First-principles data

When Nb₃Hf₂N₄ [P3̄m1] is calculated with GGA-PBEsol, the density of states N(E) averaged over approximately EF ± 0.2 eV is 0.353 states/eV per atom.

When Ag₄PdYb [F4̄3m] is calculated with GGA-PBEsol (remark: without LO-TO splitting), the top zone-centre optical mode is 278 cm⁻¹.